* NaAg₄I₅ [C2/m, No. 12]: GFN1-xTB (tight binding) m_e* 0.26 m₀
* Ba₂ZrSnO₆ [P4/mmm, No. 123], uniaxially strained by -3% along [001]: DFT (PBE) m_e* 0.33 m₀